First-principles data

B2NP (space group P3m1) was studied in GGA-PBE, where its CBM effective mass equals 0.42 mₑ. GaAl2SbAs2 (space group P3m1) was studied in r2SCAN+rVV10 (remark: doubtful: the gap is so narrow that the bands may be inverted), where its CBM effective mass equals 0.07 mₑ. ZnSnO₂ (space group P4mm) was studied in PBE+D3(BJ) (remark: doubtful), where its CBM effective mass equals 0.32 mₑ. Within GFN1-xTB (tight binding), Mo4SSe7 (space group P3m1) (+1.6% biaxial strain in the (0001) plane) (remark: doubtful: it relaxed to a cell whose proportions differ from the given one's by over 8%) is found to have a CBM effective mass of 0.88 mₑ.